When the In0.4375Ga0.5625P0.3125Sb0.6875/GaSb interface (substrate: GaSb(001)) is calculated with HSE06 + spin-orbit coupling, the hole barrier from the first layer into the second is -0.114 eV and the theoretical second layer's gap is 0.589 eV.